hexagonal ordered Sn$_{0.5}$Ge$_{0.5}$ (P6$_3$mc) was studied in GFN1-xTB (tight binding), where its B$_0$ equals 65 GPa.